crystal  symmetry  functional  remark  ΔH_f [eV per atom]
W2TiSi2C5  P3m1  r2SCAN+SOC  -  0.14
Al4HgSb4S  No. 160  DFT (r2SCAN)  -  -0.31
SnRb2H6  No. 225  r2SCAN+SOC  -  -0.07
Ba2AuO2F  R-3m  DFT (r2SCAN)  -  -2.55
ordered Cs0.25Rb0.75Br2  No. 8  PET-OMat-S+D3(BJ) (machine-learned potential)  -  -1.50
ordered Mg0.6Zn0.4Se  No. 119  PET-MAD-S 1.6 (machine-learned potential)  -  -1.22
PtSnS3Te  No. 156  r2SCAN+D3(BJ)  -  -0.48
NiAlP  No. 187  DFT (LDA)  -  -0.36
CuAuLu2Ge2  No. 156  DFT-PBEsol  -  -0.74
RhV2Si2  No. 127  DFT (r2SCAN)  -  -0.58
TaNb2Cu6In3  Cmmm  optB88-vdW  doubtful: it includes the strain energy of another functional's geometry  0.12
Hg3La2Sr  No. 123  DFT-PBEsol  -  -0.57